Computed values

With LAK, we obtain for Pt4RhCo (Cmmm) a net moment of 0.85 μB per atom.
Calculations on MgNbFe2 (Fm-3m) with AM05 yield a net moment of 0.19 μB per atom.